Simulation summary

Task: estimate the hybrid DFT (HSE06) result for Ag1 Cl6 Rb1 Si1 in P312, #149 (at 4 GPa).
Answer: dilatation ΔV/V -16.95 %

Q: What does DFT (r2SCAN) give for Al2 Ni9 Si1 in P4/mmm, #123 (at 1.5 GPa)?
A: The dilatation ΔV/V is -0.687 %.

Q: What does r²SCAN+D3(BJ) give for C₈H₂₈F₆N₂O₄V₂ in P1̄, #2 (at 1 GPa)?
A: The dilatation ΔV/V is -4.705 %.

Task: estimate the DFT (r2SCAN) result for Ni1 Rh1 Ru4 in P3m1, #156 (at 5 GPa).
Answer: dilatation ΔV/V -1.569 %

Q: What does DFT (r2SCAN) give for Cu1 N1 S1 Ti1 in R3̄m, #166 (at 16 GPa)?
A: The dilatation ΔV/V is -8.515 %.

Q: What does hybrid DFT (HSE06) give for Ca1 S3 Sn2 in P3̄m1, #164 (at 3 GPa)?
A: The dilatation ΔV/V is -4.558 %.

Q: What does DFT (r2SCAN) give for Ga1 In1 N1 Sb1 in P3m1, #156 (at 3 GPa)?
A: The dilatation ΔV/V is -4.949 %.

Task: estimate the hybrid DFT (HSE06) result for AuAgCl6 in P312 (at 0.5 GPa).
Answer: dilatation ΔV/V -2.282 %

Q: What does HSE06+D3 give for Hf4ZrS6Se4 in P3m1 (at 1 GPa)?
A: The dilatation ΔV/V is -3.995 %.

Task: estimate the DFT (r2SCAN) result for F6 Pd1 Zr1 in R3̄, #148 (at 3 GPa).
Answer: dilatation ΔV/V -10.56 %

Task: estimate the rVV10 result for C₁₂H₃₆Br₂P₄Tc in I4̄2m, #121 (at 1 GPa).
Answer: dilatation ΔV/V -5.996 %

Task: estimate the DFT (r2SCAN) result for GaBi (gallium bismuthide) in I4/m, #87 (at 2 GPa).
Answer: dilatation ΔV/V -3.807 %